compound & space group & method & result \\
\hline
monoclinic CuAs$_2$O$_6$ & C2/m, monoclinic & r2SCAN meta-GGA & single-crystal elastic constant C44 12.1 GPa; single-crystal elastic constant C55 53.4 GPa; single-crystal elastic constant C66 101 GPa; single-crystal elastic constant C15 24.0 GPa; single-crystal elastic constant C25 8.7 GPa; single-crystal elastic constant C35 43.5 GPa \\
orthorhombic CH$_5$N$_5$O & Fdd2, orthorhombic & HSE06 hybrid DFT & calculated direct band gap 5.16 eV; calculated SOC-corrected band gap 5.16 eV \\
CsTaWO6 & Imma & r2SCAN meta-GGA & conduction-band density-of-states effective mass 2.0 m_0; effective density of states at the conduction band edge at room temperature 7.3e+19 cm^-3; energy of the next conduction band above the lowest one 0.07 eV; valence-band hole effective mass 2.3 m_0; hole DOS effective mass 6.1 m_0; valence band effective density of states N$_v$ at room temperature 3.8e+20 cm^-3 \\
YCu2Si2 & P4/nmm & r2SCAN meta-GGA & avg. Bader vol. (Y) 14.9 Å3; avg. Bader vol. (Cu) 14.5 Å3; avg. Bader vol. (Si) 17.0 Å3 \\
FePt2Zn & P4/mmm & r2SCAN meta-GGA & single-crystal elastic constant C11 349 GPa; single-crystal elastic constant C12 112 GPa; single-crystal elastic constant C13 167 GPa; single-crystal elastic constant C33 272 GPa; single-crystal elastic constant C44 98.5 GPa; single-crystal elastic constant C66 61.1 GPa \\
orthorhombic LiUSn$_2$S$_5$ & Cmc2$_1$, orthorhombic & r2SCAN+rVV10 & convex hull distance ΔE$_{hull}$ 81 meV per atom; atomisation energy per atom 4.37 eV atom⁻¹; volumetric mass density 4.90 g/cc; ΔE$_f$ with SOC -1.054 eV atom⁻¹ \\
tetragonal Sc$_6$Ga$_2$CO & P4/mmm, tetragonal & r2SCAN meta-GGA & electronic DOS at the Fermi energy 0.52 per eV per atom \\
tetragonal Ca$_3$Ta$_2$O$_8$ & I4$_1$/a, tetragonal & r2SCAN meta-GGA & mean atoms-in-molecules (AIM) charge on Ca 1.60 e; mean atoms-in-molecules (AIM) charge on Ta 2.98 e; mean atoms-in-molecules (AIM) charge on O -1.34 e \\
tetragonal La$_2$Pd$_4$AgP$_3$ & P$\bar{4}$m2, tetragonal & r2SCAN meta-GGA & occupation n_5d per La atom 2.1; band center ε_5d − E$_F$ of occupied La states -2.83 eV; occupation n_4f per La atom 0.2; band center ε_4f − E$_F$ of occupied La states -2.16 eV; occupation n_4d per Pd atom 9.2; band center ε_4d − E$_F$ of occupied Pd states -3.51 eV \\
trigonal Sr$_2$SF$_2$ & P$\bar{3}$m1, trigonal & r2SCAN meta-GGA & avg. Bader vol. (Sr) 17.8 Å3; avg. Bader vol. (S) 34.1 Å3; avg. Bader vol. (F) 16.5 Å3 \\
orthorhombic CsGdCrS$_3$ & Cmcm, orthorhombic & r2SCAN+rVV10 & conduction-band density-of-states effective mass 2.0 m_0; effective density of states at the conduction band edge at room temperature 7e+19 cm^-3; energy difference from the first conduction band to the next with the same spin 0.04 eV; valence-band hole effective mass 3.3 m_0; hole DOS effective mass 5.4 m_0; valence band effective density of states N$_v$ at room temperature 3.1e+20 cm^-3 \\
YMg2GaGe2 & Pmc21 & r2SCAN meta-GGA & position of the reflectivity dip 700 nm; reflectance at the local minimum of the reflection spectrum 55 % \\
orthorhombic CsAgUSe$_3$ & Cmcm, orthorhombic & r2SCAN+rVV10 & m(U) 2.00 Bohr magnetons \\
rhombohedral La$_2$YFe$_9$ & R$\bar{3}$m, rhombohedral & r2SCAN meta-GGA & spontaneous magnetization 1.23 T; spin polarization of the density of states at the Fermi level -47 % \\
tetragonal Zr$_3$GeO$_8$ & I$\bar{4}$2m, tetragonal & r2SCAN meta-GGA & mean atoms-in-molecules (AIM) charge on Zr 2.71 e; mean atoms-in-molecules (AIM) charge on Ge 2.49 e; mean atoms-in-molecules (AIM) charge on O -1.33 e \\
orthorhombic Sr$_2$(AsO$_4$)Br & Pbcm, orthorhombic & r2SCAN shifted to the HSE06 gap & refractive index n along [100] at λ = 589 nm 1.81; refractive index along the b axis at 589 nm 1.78; RI at 589 nm (along c) 1.79 \\